DFT results

Crystal  Symmetry  System  Functional  Remark  Result
orthorhombic Ba3Zn2Ge2  Immm  -  DFT-r2SCAN  -  θ_D^el 193.9 K
triclinic GaB4As3PSb  P1  -2% biaxial strain parallel to (100)  DFT-r2SCAN  -  atomic volume 15.1 Å3/atom
trigonal B4P2AsSb  P3m1  -  PET-OMAD-S (machine-learned potential)  -  atomic volume 13.6 Å3/atom
tetragonal Co3Rh5  P4/mmm  -  DFT-PBEsol  -  density of states within about 0.2 eV of the Fermi energy 1.523 states/eV per atom; spin polarization near E_F 1.18 %; largest on-site spin moment 1.384 μB; orbital magnetic moment of the most magnetic element 0.067 μB
rhombohedral Hf2Mn3Ru  R-3m  -  GAM  -  net spin moment 0.89 μB per atom
trigonal AlAsSiS  P3m1  -0.5% biaxial strain parallel to (0001)  r2SCAN+D3(BJ)  -  electron effective mass 0.52 mₑ
rhombohedral RbCuF6  R-3m  -  DFT-PBEsol  -  bulk modulus K 17 GPa
monoclinic Cd2Zn2TeS3  Cm  -  MACE-MPA-0 (machine-learned potential)  -  formation energy from the elements -0.64 eV/atom
monoclinic Cd4S3Se  Pm  applied [100]–[001] shear of +4.5%  Hartree-Fock  -  calculated direct band gap 8.085 eV
Ga2B4N3As3  Amm2  -  DFT (LDA)  doubtful: it includes the strain energy of another functional's geometry  formation energy from the elements 0.04 eV/atom
triclinic Lu4Sc2IrO12  P1  -  HSE12s  -  largest on-site spin moment 1.562 μB
Co3Ga  Fm-3m  -  LDA (VWN)  -  density of states within about 0.2 eV of the Fermi energy 1.361 states/eV per atom; mean Fermi speed 1.989 10⁵ m/s; spin polarization near E_F -66.11 %; largest on-site spin moment 1.658 μB